According to r²SCAN, trigonal F9Ir2Pd in P321 (at a temperature of 300 K) has a lattice heat conductivity of 3.9 W m⁻¹ K⁻¹, a lattice thermal conductivity κ_pure of isotopically pure material of 3.9 W m⁻¹ K⁻¹, a lattice thermal conductivity at a crystallite size of 100 nm of 2.8 W m⁻¹ K⁻¹, a lattice thermal diffusivity of 1.5 mm²/s, an isochoric heat capacity Cv of 2.54 MJ/(m³ K) and a mode-heat-capacity-weighted average anharmonic linewidth as a percentage of frequency of 4.3.
At the r²SCAN level, trigonal CaO6PtTe in P312 (at a temperature of 600 K) shows a κ_L along a of 8.9 W m⁻¹ K⁻¹, a LTC along the b-axis of 8.9 W m⁻¹ K⁻¹ and a c-axis phonon thermal conductivity k_ph of 2.7 W m⁻¹ K⁻¹.